Calculated properties

When BaCa₂CdSi₂O₈ (P-3m1, trigonal) is calculated with WC (remark: doubtful: it includes the strain energy of another functional's geometry), the formation enthalpy is -2.69 eV atom⁻¹.
When Zn₄Ag₄Bi₃Sb (I4mm, tetragonal) is calculated with hybrid DFT (HSE06) (remark: doubtful: it relaxed to a cell whose proportions differ from the given one's by over 8%), the formation enthalpy is 0.05 eV atom⁻¹.
We ran DFT-PBEsol on HfTiIr4Zn2 (I4mm) and found that its formation enthalpy is -0.62 eV atom⁻¹.
We ran DFT (LDA) on Ti₂AuAg (Pmm2, orthorhombic) (remark: doubtful: it includes the strain energy of another functional's geometry) and found that its formation enthalpy is -0.16 eV atom⁻¹.
We ran DFT (r2SCAN) on CaP₂O₄ (I4/mmm, tetragonal) and found that its formation enthalpy is -1.71 eV atom⁻¹.
We ran vdW-DF3-opt1 on La₂Rh₃Ag (R-3m, rhombohedral) and found that its formation enthalpy is -0.55 eV atom⁻¹.
When WMn₂ (Fd-3m, cubic) is calculated with DFT (r2SCAN), the formation enthalpy is 0.24 eV atom⁻¹.
We ran BEEF-vdW on LaPd (Pnma) and found that its formation enthalpy is -0.83 eV atom⁻¹. Measurements on LaPd (Cmcm) find a formation enthalpy of -150 kJ/mol, or -0.79 eV/atom (298 K, high temperature calorimetry).
When Ba₃SrZn₃H₁₄ (P31m, trigonal) is calculated with DFT-PBEsol, the formation enthalpy is -0.29 eV atom⁻¹.
When Zr2WSi2 (P4/mbm) is calculated with TM, the formation enthalpy is -0.87 eV atom⁻¹.
We ran DFT-PBEsol on Cd₂ScBiO₆ (R3, rhombohedral) and found that its formation enthalpy is -1.69 eV atom⁻¹.
When CaMgTl₂Al (I-4m2, tetragonal) is calculated with DFT-PBEsol, the formation enthalpy is -0.17 eV atom⁻¹.